At the r2SCAN on r2SCAN+rVV10 geometries level, an O atom (in C12H10Co2O6; bonded to C; one of 3 alike) of reacted dicobalt hexacarbonyl tert-butylacetylene (rearranged) on HfO2(-111) (monoclinic, clean surface) (adsorbate coverage of 0.76 per nm²) (remark: other products may be lower) shows a Bader charge of O (ground state) of -1.15 e and a range of the initial-state O 1s shifts over the like atoms (highest less lowest) of 0.34 eV.